First-principles data

Crystal  Symmetry  System  Functional  Remark  Electron effective mass [mₑ]
MgBa2TeO6  Fm-3m  -  r2SCAN  -  0.37
MgZn3O4  Amm2  -1.2% biaxial strain in the (010) plane  PBE+D3(BJ)  -  0.23
HfZr4O10  I4/mmm  -  PBEsol  -  0.80
CaZnO2  #141  -  optB88-vdW  -  0.33
MnBi2Se2Te2  -  nanosheet  r2SCAN  -  0.13
InGa2AlO6  #8  at a pressure of 6 GPa  LDA  -  0.23
Al3B3N5As  Amm2  -  PBEsol  -  0.39
Lu2NAs  #156  -  r2SCAN  -  0.29
ordered Sn0.5Ge0.5N  #46  +3% (010) biaxial strain, out-of-plane dimension fixed  PBEsol  -  0.29
Cs2PbZnBr6  #123  -  r2SCAN  -  0.36
GaAl2Sb3  #9  -  PBEsol+D3(BJ)  doubtful  0.16
SiCO4  #4  -  PBEsol  -  0.58
elpasolite Na2LiAlH6  -  -  PBEsol  doubtful  0.54
GeSi2N4  #6  -2% strain applied along the [001] axis  PBE  -  0.41
ordered Hf0.75Zr0.25O2  #25  uniaxial strain ∥ [001]: +1%, transverse dimensions constant  PBEsol  -  0.96
ordered W0.75Mo0.25Se2  #25  +4.5% (010) biaxial strain, out-of-plane dimension fixed  PBE+D3(BJ)  -  0.56
ordered Ga0.75Al0.25P  #156  uniaxial strain ∥ [0001]: +2%, transverse dimensions constant  PBEsol  -  0.29
Na2Si2O5 (sodium disilicate)  #37  -  GLLB-SC  -  0.57
Rb3As5O9  #157  -  LDA  -  0.62
ordered CdS0.125Se0.875  #6  shear strain of +2.25% between the [100] and [001] directions  PBEsol  -  0.06
MnZnO3  #155  (0001) in-plane biaxial strain of -3%  LDA  -  2.93
Gd2O2Se (gadolinium oxyselenide)  #164  -2.4% strain applied along the [0001] axis  PBE  -  1.65
ordered Si0.5Ge0.5  #160  (11-20) in-plane biaxial strain of +1%  GFN1-xTB (tight binding)  doubtful: the gap is so narrow that the bands may be inverted  0.31
GaTe (gallium telluride)  -  nanosheet, in-plane εxx = εyy = -1%  LDA  -  0.27